Simulation summary

amorphous InGaZnO4 of low density (5.24 g/cm³), O atom (of a hydroxyl; neighbours Ga at 1.86 Å (which has 4 O), Zn at 1.92 Å (4 O); H at 0.982 Å; 0.98 Å from the defect) at interstitial H (charge +1; as a hydroxyl; nearest metals Ga at 2.4 Å, Zn at 2.4 Å, In at 3.1 Å, Ga at 3.3 Å and Ga at 3.3 Å), 1 eV broadening, energy scale calibrated to ZnO's measured peak
functional: LAK with a full core hole on r²SCAN geometries
remark: not checked against measurements; a learned potential made the glass
peak cross-section of the O K-edge absorption (1st of 2 peaks): 1.73 Mb
peak cross-section of the O K-edge absorption (2nd of 2 peaks): 0.37 Mb